First-principles data

r2SCAN+rVV10 run on OSG network (SiCOH) of composition Si32C16O48H32 whose bridging units are 25% CH2, one He atom, saddle point at one cell's bottleneck, ring of 8 Si + 2 C + 6 O, center 1.22 Å from the closest atom of the pristine glass, closest contact d(He–H) = 2.13 Å (remark: the glass is a bond-switching model) finished: largest harmonic wavenumber of the guest species with the host immobilized = 350 cm^-1, 2nd highest harmonic normal-mode frequency of the gas species with the glass network fixed = 160 cm^-1
optB88-vdW//rev-vdW-DF2 run on N(CH3)3 adsorbed on Al/Rh-terminated RhAl(110), 1.01 nm² of surface per periodic cell (remark: not checked against measurements) finished: ΔE_ads per adsorbate (mean, 1.0 nm^-2, negative = exothermic) = -1.12 eV, ΔE_ads per adsorbate (mean, 2.0 nm^-2, negative = exothermic) = -1.04 eV, ΔE_ads per adsorbate (mean, 3.0 nm^-2, negative = exothermic) = -0.81 eV
DFT-r2SCAN run on m-hafnia, Si_Hf center, in the q = 0 charge state (remark: such values missed their lab check, which had only other elements) finished: initial-state ΔBE(Hf 4f) vs. defect-free crystal (single atom at r = 3.0 Å from defect center) = 0.30 eV, initial-state ΔBE(Hf 4f) vs. defect-free crystal (single atom at r = 3.4 Å from defect center) = -0.12 eV, initial-state ΔBE(Hf 4f) vs. defect-free crystal (single atom at r = 3.5 Å from defect center) = 0.16 eV, initial-state Hf 4f core-level binding-energy shift relative to the perfect crystal (single atom 3.6 Å from the defect center, lower value of the 2 inequivalent sites at that distance) = 0.10 eV, Hf 4f BE(defective) − BE(pristine), initial state only, single atom, higher-valued of 2 kinds of site at 3.6 Å from the defect centre = 0.30 eV, initial-state ΔBE(Hf 4f) vs. defect-free crystal (single atom at r = 3.8 Å from defect center) = -0.36 eV
RPBE ΔSCF on r2SCAN+rVV10 geometries run on bare C54-TiSi2(001), surface Ti atom (bonded to 8 Si, and to F of the adsorbate; 0.1 Å above the adsorbate-free surface's top heavy atom; one of 2 alike) beside intact adsorbed BF3, coverage 0.64 per nm² (remark: its lab check passed, but had no case like this; the thin slab distorts; the surface is metastable, as it has a lower form; its calibration, in a metal, may not carry over) finished: Ti 2p3/2 BE (vs. E_F, one-point calibration to experiment) = 454.11 eV
PBEsol with spin–orbit coupling + Landauer transport run on FCC Ir (111) / C11b MoSi2 (110) heterostructure, bottom layer first, 3 lower to 1 upper surface cells, strain at most 2.2%, close-packed rows parallel (remark: the same calculation in r2SCAN missed its lab check on sharp joins of pure metals; an idealized interface; sensitive to the cell, as the crystal has few channels) finished: specific resistance = 11.8 fΩ m², ⟨R⟩ for electrons impinging from the bottom Ir lead = 96.7 %, average electron reflection probability on incidence from the upper MoSi2 = 49.5 %, ballistic Landauer conductance per unit area = 0.06180 ×10¹⁵ S/m²
DFT-r2SCAN run on InGaZnO4 (amorphous, low density, 5.24 g/cm³), Zn atom (bonded to 4 O at 1.96 to 2.00 Å), quenched structure 2, no defects (remark: such values missed their lab check; a learned potential made the glass) finished: C_Q (e²qQ/h) of ⁶⁷Zn = 26.1 MHz, η (EFG) = 0.48
optB88-vdW//rev-vdW-DF2 run on reaction Ru(MeCp)2* → Ru(MeCp)* + (MeCp)* on Ru(0001) (remark: this method puts whole depositions too far uphill) finished: energy change of the surface reaction, each species adsorbed on its own = -2.24 eV
DFT-r2SCAN run on Cu (copper) (space group Fm-3m, cubic), relaxed [111] tensile loading at a fixed hydrostatic pressure of −2 GPa, stress and strain measured from equilibrium at that pressure (remark: past the first instability in r2SCAN) finished: lateral strain normal to both the tensile axis and [1-10] at 22.5% elongation = -2.9 %, lateral strain normal to both the tensile axis and [1-10] at 25% elongation = -3.1 %, lateral strain normal to both the tensile axis and [1-10] at 27.5% elongation = -3.3 %
r2SCAN+rVV10 run on W(110) (clean surface), reaction HfI4 → HfI4* (between the inhibitors) at a full inhibitor layer of pyridine (bound by pyridine → C5H4N* + ½ H2; 4.7 per nm²), less one molecule per cell,, cell footprint 1.48 nm² (remark: not checked against measurements; the inhibitors move aside, over an unknown barrier) finished: reaction energy from the separated reactants to the adsorbed products = -2.53 eV
ωB97M(2) with measured sublimation enthalpies and rev-vdW-DF2's formation energy of the solid run on reaction 2 [Al(CH3)2Cl]2(g) + NiCl2(g) → NiAl(s) + 3 Al(CH3)Cl2(g) + 5 CH3(g) (remark: the same calculation in ωB97M-V missed its lab check) finished: reaction enthalpy ΔH at T = 298 K = 7.17 eV
ωB97M-V/C-PCM//B3LYP-D4 run on neutral Ge–O bond hydrolysis in Ge(OH)F2–OGe(OH)3 (GeO2 cluster model) in water, associative reaction in pure water with 3 more waters included explicitly (remark: this method missed its lab check) finished: ΔG(separated reactants → adduct Int4) at 25 °C = 9.1 kJ/mol, G(TS5, Ge–O cleavage) − G(separated reactants) at 25 °C = 9.2 kJ/mol, relative free energy of the product complex (PC) at 25 °C, with the sum of the isolated reactants set to zero = 9.9 kJ/mol
ωB97M-V//ωB97X-D3(BJ) run on gas-phase dissociative electron attachment e⁻ + SnMe(vinyl) → Sn(vinyl)⁻ + CH3 (remark: not checked against measurements) finished: thermodynamic energy threshold E_thr at 0 K = 1.40 eV
r2SCAN-D4//ωB97X-D3(BJ) run on gas-phase dissociative electron attachment e⁻ + AlH3(SMe2) → AlH2(SMe2) + H⁻ (remark: not checked against measurements) finished: thermodynamic energy threshold E_thr at 0 K = 2.79 eV
DFT-r2SCAN run on non-crystalline Ga2O3, O atom (bonded to 3 Ga; 3.40 Å from the defect) at an O vacancy holding one H (charge +1; as H on metal; the missing O was bonded to 3 Ga; nearest metals Ga at 1.7 Å, Ga at 1.9 Å, Ga at 2.1 Å, Ga at 3.3 Å and Ga at 3.4 Å) (remark: not checked against measurements; a learned potential made the glass; without the cell's charged background, about 0.2 eV higher per unit of positive charge; with the core hole its sign may differ) finished: O 1s XPS binding energy shift (initial-state approximation) referenced to the mean of all O sites in the defect-free film = -0.48 eV, O 1s BE shift (initial state only, same atom, defective minus pristine) = -0.48 eV
r2SCAN+rVV10 run on Si-doped o-HfO2 (Pca2₁) at 6.25% of the cation sites, with the dopants layered in successive adjacent cation planes perpendicular to b, supercell of Hf30Si2O64, σ_ij = 0 for all components finished: ρ = 10.129 g/cm3, effective polar phonon frequency ω_eff = 284 cm^-1
LAK on r2SCAN geometries run on amorphous InGaZnO_x (In/Ga/Zn molar ratio 1/3/6), Zn atom (neighbours O at 1.88, 1.88, 2.11 and 2.25 Å; nearest metal Ga at 2.99 Å; 2.56 Å from the defect) at an O vacancy (charge +2; the missing O was bonded to 1 Ga and 2 Zn; nearest metals Ga at 1.8 Å, Zn at 2.6 Å, Zn at 3.0 Å, Zn at 3.3 Å and Zn at 3.5 Å) (remark: such values missed their lab check; a learned potential made the glass; includes a lasting rearrangement of the glass) finished: C_Q (e²qQ/h) of ⁶⁷Zn = -32.7 MHz, η (EFG) = 0.87
CCSD(T)//ωB97X-D3(BJ) run on gaseous OsF, name: osmium monofluoride (remark: not checked against measurements) finished: E(neutral) − E(anion) at the anion's equilibrium geometry = 2.19 eV
DFT (LDA) run on 5-layer stack of MoS2 in AbA BcB CaC BcB CaC stacking, sites labeled bottom to top, uppercase for anions and lowercase for cations (remark: not checked against measurements) finished: change in average atomic-site electrostatic potential from layer 1 to layer 2 (numbered from the bottom up) = -68.8 mV, change in average atomic-site electrostatic potential from layer 2 to layer 3 (numbered from the bottom up) = -80.4 mV, change in average atomic-site electrostatic potential from layer 3 to layer 4 (numbered from the bottom up) = 78.7 mV, change in average atomic-site electrostatic potential from layer 4 to layer 5 (numbered from the bottom up) = -95.0 mV
TASK on r2SCAN geometries run on aluminum-doped In2O3 (Ia-3) containing 9.5×10²⁰ cm⁻³ of substitutional Al_In (3.12% of that sublattice), neutral dopant in a periodic supercell, site coordinated by 6 O, undoped r2SCAN lattice parameters, site symmetry -3, without SOC (remark: the same calculation in HSE06 missed its lab check; another form is close in energy, and other methods may prefer it) finished: calculated ΔE_g on doping (host-like band edges) = -0.005 eV
HSE06 on r2SCAN geometries run on amorphous InGaZnO_x (In/Ga/Zn molar ratio 3/1/1), Zn atom (bonded to 4 O; 3.43 Å from the defect) at interstitial H (charge -1; as H on metal; nearest metals Zn at 1.7 Å, In at 1.9 Å, Zn at 2.5 Å, Ga at 3.0 Å and In at 3.1 Å) (remark: such values missed their lab check; a learned potential made the glass; usually not the lowest form at this charge) finished: C_Q (e²qQ/h) of ⁶⁷Zn = -24.4 MHz
ωB97X-D3(BJ) run on gaseous SiCl3(OiPr)⁻, doublet, anion of: trichloro(isopropoxy)silane finished: zero point energy (ZPE) = 2.814 eV
r2SCAN+rVV10 run on Cl-covered AlN(10-10) at a coverage of 13.0 Cl atoms/nm², starting from the clean surface, reaction Cl(g) → Cl(surface), simulation cell with a 0.93 nm² cross-section parallel to the surface (remark: not checked against measurements; a rebuilt layer, which a real surface needn't reach) finished: mean ΔE_rxn from zero up to this coverage = -2.61 eV
PBE0-D3(BJ)//ωB97X-D3(BJ) run on dissociative ionization of gaseous TiO(OH)2 to TiO(OH)⁺ + OH + 2e⁻ by electron impact (remark: not checked against measurements) finished: thermodynamic energy threshold E_thr at 0 K = 12.29 eV
HSE06-D3(BJ)//r2SCAN+rVV10 run on (-111) face of β-ZrF4, reaction Zr(CH3)* + F* + Al(CH3)3(g) → Zr(CH3)2* + AlF(CH3)2(g) at a top Zr atom (originally bonded to 6 F), simulation cell with a 1.80 nm² cross-section parallel to the surface (remark: not checked against measurements) finished: ΔE_uptake of the ligand = 0.61 eV